| Formula | Symmetry | System | Theory | Result |
|---|---|---|---|---|
| Cs3Au3Sb2 | R-3m | - | r²SCAN+rVV10 | pressure dependence of the mean index of refraction d⟨n⟩/dP 68.02 10⁻³ per GPa; maximum stress-optic coefficient 13.6 per TPa; maximum acousto-optic figure of merit M$_{2}$ for longitudinal waves 188.35 10⁻¹⁵ s³/kg; Brillouin figure (n⁷p²/ρv)_max 1764.1 10⁻⁹ m² s/kg |
| CaGaSi | #187 | - | r2SCAN meta-GGA | planar-surface α$_{s}$ 54 %; quasi-static Q$_{LSPR}$ (−ε$_{1}$/ε$_{2}$) at 532 nm 0.00; optical reflectivity at a wavelength of 532 nm 39 %; daylight transmittance at a film thickness of 10 nm 43 % |
| RbTl$_{2}$BSe$_{3}$ | #4 | - | HSE06 hybrid DFT | calculated E$_{g}$ (direct) 2.50 eV; calculated band gap including spin-orbit coupling 2.16 eV |
| Sr$_{6}$PdPt | #149 | wavelength: 633, thickness: 10 | DFT (PBE) | CIELAB chroma 15; planar-surface α$_{s}$ 40 %; daylight transmittance at a film thickness of 10 nm 56 %; hyperbolic window width ΔE 0.00 eV; reflectance difference between polarizations at 633 nm 2 points |